| Compound | Symmetry | Method | Bulk elastic modulus [GPa] |
|---|---|---|---|
| KScTe2 | P6_3/mmc, no. 194 | HSEsol | 34 |